First-principles data

Cu<sub>2</sub>TaCo<sub>3</sub> (Cm) | PET-OMat-S (machine-learned potential) | heat of formation 0.1 eV/atom